| formula | system | theory | remark | ¹⁷O quadrupolar coupling constant C_Q [MHz] |
|---|---|---|---|---|
| underdense amorphous InGaZnO$_{4}$ of density 5.24 g/cm³ | O atom (bonded to 2 Ga and 1 Zn at 1.83 to 1.96 Å), sample 2, generated by quenching, no defect introduced | HSE06 on r2SCAN geometries | such values missed their lab check; a learned potential made the glass | -4.60 |